{"formula": "Ga₂Pd₂TaSc", "sg": "Pmc2₁, no. 26", "xc": "DFT-r2SCAN", "formation enthalpy [eV per atom]": -0.60}
{"formula": "WSSe", "sg": "P3m1, no. 156", "case": "ε_biax = +2.4% in the (0001) plane", "xc": "PBE+D3(BJ)", "ε⊥ (normal to the (0001) plane) [%]": -0.823}